Task: estimate the DFT-r2SCAN result for LaMg<sub>3</sub>Cu<sub>8</sub> (space group R3m, no. 160).
Answer: ε<sub>1</sub> at 633 nm -12 and dielectric loss factor ε″ at 633 nm wavelength 13

Q: What does DFT-r2SCAN give for Zr<sub>3</sub>Ir (space group I-42m, no. 121)?
A: The ε<sub>1</sub> at 633 nm is -4.4 and the dielectric loss factor ε″ at 633 nm wavelength is 23.

Q: What does DFT-r2SCAN give for LaPd<sub>2</sub>Al<sub>2</sub> (space group I4/mmm, no. 139)?
A: The ε<sub>1</sub> at 633 nm is -11 and the dielectric loss factor ε″ at 633 nm wavelength is 11.

Task: estimate the DFT-r2SCAN result for ordered Hf0.5Ti0.5Ga (space group P4/mmm).
Answer: ε<sub>1</sub> at 633 nm 2.0 and dielectric loss factor ε″ at 633 nm wavelength 17